crystal & space group & system & theory & remark & result \\
\hline
half-Heusler CoMnSb & F-43m & - & PBE & - & density of states within about 0.4 eV of the Fermi level 0.632 states/eV per atom; largest spin moment on one atom 3.212 μB \\
TiNbHfGeO8 & P222 & - & rev-vdW-DF2 & doubtful: a missing or small moment may come from starting with too little spin, or none & density of states within about 0.4 eV of the Fermi level 0.302 states/eV per atom; spin polarisation near the Fermi level 34.50 %; largest spin moment on one atom 0.420 μB \\
CuAl2-type NiTa2 & - & Ni-site Zn (ZnNi), 1-in-8 replacement & r2SCAN & - & density of states within about 0.4 eV of the Fermi level 0.837 states/eV per atom \\
ordered Hf0.5Zr0.5 & R-3m & neutral Zr vacancy (VZr), calculated in a cell of 32 atoms & PBEsol & - & density of states within about 0.4 eV of the Fermi level 1.406 states/eV per atom \\
NbHfC2 & R-3m & - & PBEsol & - & density of states within about 0.4 eV of the Fermi level 0.300 states/eV per atom \\
NbMoSe4 & P-6m2 & W substituting for Mo, 1 in 4 & r2SCAN+D3(BJ) & - & density of states within about 0.4 eV of the Fermi level 0.375 states/eV per atom \\
Ta2WRu & P4/mmm & Hf substituting for Ta, 1 in 16 & PBEsol & - & density of states within about 0.4 eV of the Fermi level 0.527 states/eV per atom \\
ReMoS2Se2 & P1 & S-site As (AsS) (site 4 of 4), 1-in-8 replacement & LDA & - & density of states within about 0.4 eV of the Fermi level 0.331 states/eV per atom \\
Ga3NPAs & P3m1 & P-site Ge (GeP), 1-in-4 replacement & LDA & - & density of states within about 0.4 eV of the Fermi level 0.140 states/eV per atom \\
TiNbN2 & P3m1 & - & PBE & - & density of states within about 0.4 eV of the Fermi level 0.620 states/eV per atom \\
NiAs-type SnAu & - & neutral Au vacancy (VAu), calculated in a cell of 32 atoms & PBEsol & doubtful & density of states within about 0.4 eV of the Fermi level 0.334 states/eV per atom \\
Nb3CN2 & R32 & neutral C vacancy, 24-atom cell & LDA & - & density of states within about 0.4 eV of the Fermi level 0.323 states/eV per atom \\